Computed values

Within r²SCAN molecular dynamics, one impact of a neutral 5 eV F atom on bromine-terminated silicon (100) in the 2×1 reconstruction (one Br at each end of every dimer) (normal incidence, aimed 0.1 Å from the highest Si atom, on a line passing 0.77 Å from an Br 2.1 Å above the top and 0.10 Å from an Si at the top, slab at 0 K) (remark: one trajectory, not a mean) is found to have a kinetic energy of the retained atoms at the end of the 541 fs run of 1.53 eV, a change in potential energy ΔU at the end of the trajectory, t = 541 fs of 0.69 eV and a cumulative energy removed by heat-bath damping at the end of the run (t = 541 fs) of 0.37 eV.